Calculated properties

r2SCAN meta-GGA gives RbNa3Ag2Bi2 (Pm, No. 6) a r2SCAN band gap without spin-orbit coupling of 0.57 eV.

r2SCAN+U gives Cu3SnF8 (C222, No. 21) an average Cu Bader charge of 1.03 e, an average Sn Bader charge of 2.81 e and an average F Bader charge of -0.74 e.

r2SCAN meta-GGA predicts that CaMgTi2O6 (R3, No. 146) has a hole effective mass in the ab plane of 2.3 m_e and a hole mass parallel to the c-axis of 8.2 m_e.

r2SCAN+U predicts that Ce4PuO10 (I4/mmm) has an enthalpy of formation of -3.74 eV per atom.

r2SCAN+rVV10 gives GaV4Te8 (F-43m, No. 216) a slope of ln(magnetic moment) vs. ln(volume) of 0.53 and a modulus of hydrostatic compression of 50.5 GPa.

r2SCAN meta-GGA predicts that NaHg2O2Br (P6222, No. 180) has a mercury 5d occupation number per atom of 9.7, a DOS-weighted average of E − E_VBM over occupied Hg 5d states of -5.55 eV, an oxygen 2p occupation number per atom of 5.1, a DOS-weighted average of E − E_VBM over occupied O 2p states of -2.25 eV, a bromine 4p occupation number per atom of 5.7 and a DOS-weighted average of E − E_VBM over occupied Br 4p states of -1.08 eV.

r2SCAN+rVV10 predicts that K2Cu2ThSe4 (C2/m) has a DOS-weighted average of E − E_VBM over occupied Th 5f states of -1.91 eV, a selenium 4p occupation number per atom of 4.8 and a DOS-weighted average of E − E_VBM over occupied Se 4p states of -3.07 eV.

HSE06 hybrid DFT predicts that BiPtS (P213, No. 198) has a calculated band gap in the presence of spin-orbit coupling of 0.00 eV.

r2SCAN meta-GGA predicts that Pr5B2C5 (P4/ncc, No. 130) has a stiffness coefficient c11 of 185 GPa, a stiffness coefficient c12 of 47.9 GPa, a stiffness coefficient c13 of 52.6 GPa, a stiffness coefficient c33 of 195 GPa, a stiffness coefficient c44 of 46.1 GPa and a stiffness coefficient c66 of 67.0 GPa.

r2SCAN+U gives FeAuO4 (I41md) a stiffness coefficient c11 of 384 GPa, a stiffness coefficient c12 of 44.2 GPa, a stiffness coefficient c13 of 154 GPa, a stiffness coefficient c33 of 399 GPa, a stiffness coefficient c44 of 96.1 GPa and a stiffness coefficient c66 of 22.4 GPa.

r2SCAN meta-GGA gives SrScGa4 (P6/mmm) a stiffness coefficient c11 of 156 GPa, a stiffness coefficient c12 of 47.6 GPa, a stiffness coefficient c13 of 20.7 GPa, a stiffness coefficient c33 of 99.2 GPa and a stiffness coefficient c44 of 34.4 GPa.

r2SCAN meta-GGA gives PtAu2Ga6 (Immm, No. 71) (remark: metallic, and in good metals electrons carry most of the heat) a Pugh's ratio B/G of 4.68, a longitudinal sound velocity of 3.39 km/s, a shear wave velocity of 1.38 km/s, a mean sound speed of 1.56 km/s, a Debye temperature (ΘD) of 176 K and a κL,min of 0.49 W/mK.

r2SCAN meta-GGA gives K2UTeO7 (P21/c, No. 14) a bulk modulus K of 52 GPa.

r2SCAN meta-GGA gives BiAlO3 (P21/c) a stiffness coefficient c44 of 44.8 GPa, a stiffness coefficient c55 of 9.9 GPa, a stiffness coefficient c66 of 43.1 GPa, a stiffness coefficient c15 of 11.3 GPa, a stiffness coefficient c25 of 7.9 GPa and a stiffness coefficient c35 of 13.4 GPa.

r2SCAN+rVV10 predicts that SrLaAuTe3 (Pnma, No. 62) has a DOS-weighted average of E − E_VBM over occupied Te 5s states of -10.85 eV, a tellurium 5p occupation number per atom of 4.8 and a DOS-weighted average of E − E_VBM over occupied Te 5p states of -2.30 eV.

r2SCAN meta-GGA predicts that V3C2 (Cmcm, No. 63) has an absorption cross section per particle volume (C_abs/V) for a small sphere immersed in water, 400 to 700 nm of 13 μm²/μm³ and an absorption cross section per particle volume (C_abs/V) for a small sphere immersed in water, 700 to 1350 nm of 4.0 μm²/μm³.